{"formula": "Si2GeSn", "sg": "P3m1", "case": "+2.4% biaxial strain in the (10-10) plane", "xc": "SCAN", "electronic DOS in a window of about ±0.2 eV centered on the Fermi energy [states/eV per atom]": 0.026}
{"formula": "vanadium pentoxide", "sg": "Cmmm, #65", "xc": "PBEsol", "electronic DOS in a window of about ±0.2 eV centered on the Fermi energy [states/eV per atom]": 0.192}
{"formula": "Bi2Se3", "sg": "Immm", "xc": "r2SCAN", "remark": "doubtful", "electronic DOS in a window of about ±0.2 eV centered on the Fermi energy [states/eV per atom]": 0.512}
{"formula": "SbNbTe₄", "sg": "P6̄m2, #187", "case": "+2.4% axial strain in the [11̄00] direction", "xc": "vdW-DF2", "electronic DOS in a window of about ±0.2 eV centered on the Fermi energy [states/eV per atom]": 0.891}
{"formula": "ordered TiSi₀.₇₅Ge₀.₂₅", "sg": "Cmmm, #65", "xc": "PBE", "electronic DOS in a window of about ±0.2 eV centered on the Fermi energy [states/eV per atom]": 0.558}
{"formula": "Mo2N", "sg": "R-3m", "xc": "r2SCAN+rVV10", "electronic DOS in a window of about ±0.2 eV centered on the Fermi energy [states/eV per atom]": 0.536, "average band velocity magnitude at E_F [10⁵ m/s]": 4.087}
{"formula": "TaNbCrC₃", "sg": "Imm2, #44", "xc": "PBEsol", "electronic DOS in a window of about ±0.2 eV centered on the Fermi energy [states/eV per atom]": 0.434, "spin polarisation in the vicinity of the Fermi level [%]": 22.88, "highest spin magnetic moment among all atomic sites [μ_B]": 1.962, "free-carrier plasma energy averaged over all directions [eV]": 4.815, "ρ_0λ averaged over transport directions [10⁻¹⁶ Ω m²]": 11.68}
{"formula": "Heusler MnCo₂Ge", "xc": "PBE", "electronic DOS in a window of about ±0.2 eV centered on the Fermi energy [states/eV per atom]": 0.327, "average band velocity magnitude at E_F [10⁵ m/s]": 5.080, "spin polarisation in the vicinity of the Fermi level [%]": 95.88, "highest spin magnetic moment among all atomic sites [μ_B]": 3.058, "free-carrier plasma energy averaged over all directions [eV]": 4.513, "ρ_0λ averaged over transport directions [10⁻¹⁶ Ω m²]": 13.22, "expt.": "ordered moment 3.6 μB (L21, for Mn)"}
{"formula": "Ga", "sg": "I-43d", "xc": "r2SCAN+D3(BJ)", "electronic DOS in a window of about ±0.2 eV centered on the Fermi energy [states/eV per atom]": 0.393}
{"formula": "rock-salt indium arsenide", "sg": "Fm3̄m, #225", "xc": "LDA", "electronic DOS in a window of about ±0.2 eV centered on the Fermi energy [states/eV per atom]": 0.542, "average band velocity magnitude at E_F [10⁵ m/s]": 8.890}
{"formula": "SnBiF", "sg": "P-6m2", "xc": "WC", "electronic DOS in a window of about ±0.2 eV centered on the Fermi energy [states/eV per atom]": 0.510, "average band velocity magnitude at E_F [10⁵ m/s]": 6.960}
{"formula": "Ti₆InPb", "sg": "P6̄m2, #187", "case": "(112̄0) in-plane biaxial strain of -2%", "xc": "LDA", "electronic DOS in a window of about ±0.2 eV centered on the Fermi energy [states/eV per atom]": 0.931, "strain energy [meV per atom]": 8.569, "⟨σ_∥⟩ (tension positive) [GPa]": -3.590}